cyclo[C(CH<sub>2</sub>CH<sub>3</sub>)CH<sub>2</sub>CH<sub>2</sub>CHCH]* on Si-terminated CoSi<sub>2</sub>(111); rev-vdW-DF2; shortest bond from adsorbate C to surface Si: 1.98 Å; longest C-C bond length within the adsorbate: 1.55 Å
cyclo[C(CH2CH3)CH2CH2CH2CH] adsorbed on Ni/Si-terminated NiSi(111); rev-vdW-DF2; shortest bond from adsorbate C to surface Si: 1.96 Å; longest C-C bond length within the adsorbate: 1.57 Å
CH<sub>2</sub> on Si-terminated C54-TiSi<sub>2</sub>(111); rev-vdW-DF2; shortest bond from adsorbate C to surface Si: 1.88 Å; shortest bond from adsorbate C to surface Ti: 2.39 Å; shortest bond from adsorbate H to surface Ti: 2.10 Å; longest C-H bond length within the adsorbate: 1.13 Å
CH3NC(CH2)NCH3 adsorbed on Si-terminated NiSi2(111); rev-vdW-DF2; shortest bond from adsorbate C to surface Si: 2.03 Å; shortest bond from adsorbate N to surface Si: 1.84 Å; C-C bond length within the adsorbate: 1.46 Å; longest C-N bond length within the adsorbate: 1.48 Å